Formula  Space group  System  Method  Remark  Result
lutetium aluminum titanium oxide Lu3Al3Ti2O12  Ia-3d, no. 230  neutral missing aluminum atom, Al-rich  DFT (r2SCAN)  -  defect formation energy 1.86 eV
Sr2Ga2Ge2O  P63/mmc, no. 194  -  r²SCAN+rVV10  -  bulk modulus 63 GPa
intermetallic NbPdBe7  R-3m, no. 166  -  r²SCAN+rVV10  -  shear modulus 99 GPa; Young's modulus 245 GPa
SrBiSbO6  P312, no. 149  (10-11) facet  DFT (r2SCAN)  -  surface energy 0.88 J/m²
zinc platinum oxide Zn2PtO4  P1, no. 1  platinum-on-zinc antisite defect  the study of a defect (r²SCAN, against HSE06's band edges)  -  defect's formation energy in mid-gap, under the growth that favours it 0.74 eV
ZnInGa2As3Te  Pmn21  (010) surface  r²SCAN+rVV10  -  semilocal electron affinity 4.42 eV; semilocal ionisation energy 5.03 eV
hafnium ruthenium telluride HfRuTe  F-43m, no. 216  (111) facet  DFT (r2SCAN)  may be polar  surface energy 1.59 J/m²
LiBi3O3SICl  P21/m, no. 11  -  r²SCAN+rVV10  -  net moment 0.00 μB per atom
NaHf4N5  R-3m  -  DFT (r2SCAN)  -  energy of formation -1.74 eV per atom
AlGeAsO6  P42nm  -  DD-r²SCANH with spin-orbit coupling  -  computed band gap 5.26 eV
LaTa3O9  Pnma  -  derived from HSE06, and from the study of self-trapping (r²SCAN, with the carrier's self-interaction removed), with any spin-orbit correction  -  computed band gap, with any spin-orbit shift, less the depth of the self-trapped hole's level 2.76 eV
Na2ScHf2As3S2  I4/mmm, no. 139  -  DFT (r2SCAN)  -  volume 20.8 Å³ per atom
copper tin arsenide CuSn2As3  Cc, no. 9  -  r²SCAN+rVV10  -  bulk modulus 66 GPa
rhodium tin bromide RhSnBr5  P21, no. 4  (10-1) facet  DFT (r2SCAN)  -  surface energy 0.02 J/m²
Hf2TiVTe2  P4mm  -  r²SCAN+D4  -  density 8.59 g/cm³; energy above competing phases 89 meV/atom; states at Fermi level 0.31 per eV per atom
thallium barium fluoride Tl2Ba21F48  Cmmm, no. 65  -  DFT (r2SCAN)  -  volume 19.5 Å³ per atom